Simulation summary

[Au(CH₃N₅)(OH)(H₂O)₂]2+ in water, square planar, singlet, ligand bound by 1 ring N, protonated at ring N; ligand, in any protonation state: 5-aminotetrazolate by B3LYP-D4/C-PCM with no outer waters → highest harmonic vibrational frequency 3713 cm-1
aqueous [Si(C3H3O4)(OH)3], tetrahedral, singlet, ligand bound by 1 carboxyl O, protonated at carboxyl O; ligand, in any protonation state: malonate by B3LYP-D4/C-PCM with no outer waters → highest harmonic vibrational frequency 3811 cm-1
[AuCl(H₂O)] in water, linear, singlet by B3LYP-D4/C-PCM with no outer waters → highest harmonic vibrational frequency 3785 cm-1
C₂H₃O₃⁻ in aqueous solution, singlet, protonated at alcohol O; ligand, in any protonation state: glycolate by B3LYP-D4/C-PCM with no outer waters → highest harmonic vibrational frequency 3590 cm-1
[Co(C₆H₄O₂)(H₂O)₄] in water, octahedral, quartet, ligand bound by 2 phenolic O; ligand, in any protonation state: catecholate by B3LYP-D4/C-PCM with no outer waters → highest harmonic vibrational frequency 3836 cm-1
[SnF₃(OH)]²⁻ dissolved in water, seesaw, singlet by B3LYP-D4/C-PCM with no outer waters → highest harmonic vibrational frequency 3775 cm-1
aqueous [Co(C2H4NO2)(OH)(H2O)3], octahedral, quartet, ligand bound by 1 amine N and 1 carboxyl O; ligand, in any protonation state: glycinate by B3LYP-D4/C-PCM with no outer waters → highest harmonic vibrational frequency 3838 cm-1
[Ru(H₂O)₆]3+ (solvent: water), octahedral, doublet by B3LYP-D4/C-PCM with no outer waters → highest harmonic vibrational frequency 3772 cm-1
aqueous [In(C7H5O3)(OH)(H2O)4]⁺, octahedral, singlet, ligand bound by 1 carboxyl O, protonated at phenolic O; ligand, in any protonation state: salicylate by B3LYP-D4/C-PCM with no outer waters → highest harmonic vibrational frequency 3810 cm-1
[SiO(H₂SiO₄)(H₃SiO₄)(OH)]²⁻ dissolved in water, tetrahedral, singlet, ligand bound by 2 O, protonated at O ×5; ligand, in any protonation state: silicate by B3LYP-D4/C-PCM with no outer waters → highest harmonic vibrational frequency 3821 cm-1
monoanion [AsOCl(OH)]⁻ in water solution, trigonal pyramidal, singlet by B3LYP-D4/C-PCM with no outer waters → highest harmonic vibrational frequency 3726 cm-1
[SbF₂(OH)₃]²⁻ dissolved in water, roughly square pyramidal, singlet by B3LYP-D4/C-PCM with no outer waters → highest harmonic vibrational frequency 3774 cm-1
aqueous [ReO4]⁻, tetrahedral, singlet by B3LYP-D4/C-PCM with no outer waters → highest harmonic vibrational frequency 987 cm-1